Computed values

Nb4S3Se5 (space group P3m1) was studied in SCAN+rVV10, where its enthalpy of formation equals -1.04 eV per atom. Se3 Y2 (space group C2/c) was studied in PET-MAD-S 1.6 (machine-learned potential), where its VRH shear modulus G equals 29.83 GPa, its E_VRH equals 73.11 GPa, its Poisson's ratio from the Hill-averaged bulk and shear moduli equals 0.225, its speed of sound (longitudinal, polycrystalline) equals 4.197 km/s, its transverse acoustic velocity vT in polycrystalline form equals 2.499 km/s and its Debye characteristic temperature from elastic data equals 268.6 K. Within PET-MAD-S 1.6 (machine-learned potential), In2 S2 Se1 (space group I41md) (remark: without LO-TO splitting) is found to have a highest optical phonon frequency at Γ of 343 cm^-1. Hg5 Pb1 Se2 Te4 (space group Cm) (at a pressure of 2 GPa) was studied in r2SCAN (remark: without LO-TO splitting), where its highest optical phonon frequency at Γ equals 186 cm^-1. As4 Cu1 Zr2 (space group P-4m2) ((001)-plane biaxial strain: +1.5%) was studied in r2SCAN (remark: without LO-TO splitting), where its highest optical phonon frequency at Γ equals 229 cm^-1. Within r2SCAN, Pd5 Ti3 (space group P4/mmm) ((001)-plane biaxial strain: -1.5%) (remark: without LO-TO splitting) is found to have a highest optical phonon frequency at Γ of 263 cm^-1. Mg2 Ti2 Zr1 (space group I4/mmm) was studied in HSE06, where its density of states N(E) averaged over approximately EF ± 0.2 eV equals 0.681 states/eV per atom. MgCdS2 (space group P-4m2) was studied in TPSS, where its atomic volume equals 24.5 Å^3/atom. Within AM05, F2 H1 Na1 (space group Pnnm) is found to have a calculated VBM–CBM gap of 7.18 eV. Br1 Ca2 Cl1 O2 Zn1 (space group I4mm) was studied in SevenNet-l3i5+D3(BJ) (machine-learned potential), where its VRH shear modulus G equals 32.36 GPa, its E_VRH equals 81.48 GPa, its c11 equals 140.1 GPa, its c12 equals 78.09 GPa, its c13 equals 29.31 GPa and its c33 equals 49.79 GPa. ordered AlP0.2As0.8 (space group R3m) (fixed Ga5PAs4 cell) was studied in r2SCAN, where its average nearest-neighbor distance equals 2.424 Å and its average Al-site bond length (4 nearest neighbors) equals 2.435 Å. Sn2 Zr1 (space group Cmcm) was studied in PBEsol, where its bulk modulus equals 94 GPa. Ba1 Pt2 Zn2 (space group I4/mmm) (shear strain of +3.38% between the [100] and [001] directions) was studied in PBEsol, where its frequency of the lowest Γ-point optical mode (negative values denote imaginary frequencies) equals 60.49 cm^-1. LaSc2In2N5 (space group C2/m) was studied in r2SCAN (remark: without LO-TO splitting), where its highest optical phonon frequency at Γ equals 576 cm^-1. CdSiN2 (space group I-42d) (+2.4% biaxial strain in the (001) plane, other dimensions held) was studied in DD-RSH-CAM, where its calculated VBM–CBM gap equals 3.15 eV. Nb1 Se6 Sn1 Ta1 (space group P3m1) was studied in rVV10, where its frequency of the lowest Γ-point optical mode (negative values denote imaginary frequencies) equals 19.86 cm^-1.